Calculated properties

Pt4NiCu4, (001) film, about 7 Å thick (on the ordered crystal's own axes), with Au for the outermost Cu | optPBE-vdW | work function: 5.6 eV
Mn3Fe4 in I4/mmm | MEAM (force field) (remark: without LO-TO splitting) | highest zone-center phonon frequency: 260 cm-1
WNi3 (0001) surface in #194, 8.4 Å film | DFT (r2SCAN) | work function: 5.2 eV
Pd2Bi in Cmc21 | DFT (r2SCAN) | lattice constant a: 3.514 Å | lattice constant b: 18.21 Å | lattice constant c: 7.137 Å | density: 12.27 g/cm³ | mean distance to the nearest neighbour: 2.754 Å | shortest distance between two atoms: 2.718 Å
MoSTe in #44 | hybrid DFT (HSE06) | calculated band gap: 1.2 eV
LaY2Fe4Ni5 in #5 | DFT (r2SCAN) | density: 7.492 g/cm³ | mean distance to the nearest neighbour: 2.594 Å | lattice constant a: 8.637 Å | lattice constant b: 5.147 Å | lattice constant c: 8.797 Å | β of the conventional cell: 109.1 °
La3CdAlS7 in P63, neutral S vacancy (site 1 of 3), 24-atom cell | r2SCAN+D4 | calculated widest gap near the Fermi level: 1.530 eV | calculated gap between filled and empty levels: 1.530 eV
fluorite-type PtIn2, Ta at the In position, 1 in 16 | BLYP | density of states within about 0.4 eV of the Fermi level: 0.471 states/eV per atom
PrIr2Ge2 (100) surface in #129, 4.2 Å film | PBEsol+SOC | surface energy: 1.4 J/m2
HfTiMoSi6 in #3, neutral Mo-on-Hf antisite defect, 36-atom cell, from the pure elements | DFT-PBEsol | formation energy: 0.0 eV
MoAlO4 in Cmmm | DFT-PBEsol | volume: 10 Å³/atom
NiCr2TiO6 in #146, neutral O vacancy (site 2 of 2), 40-atom cell, from the pure elements | DFT (r2SCAN) (remark: doubtful: the run may have ended in a false, metastable or unconverged electronic or spin state) | formation energy: 5.5 eV
WMoTe4 in #35, atomically thin sheet, 3 layers | r2SCAN+rVV10 | ionization energy: 5.0 eV
VPt2S4Te2 in #12, atomically thin sheet, 2 layers | HISS | net magnetic moment: 0.2 μB/atom
LiNaPb2Cl6 in R3 | DFT-PBEsol | calculated band gap: 3.8 eV
SnSi7C2 in #8, neutral C vacancy (next to 2 Si), 30-atom cell | rev-vdW-DF2 | density of states within about 0.4 eV of the Fermi level: 0.201 states/eV per atom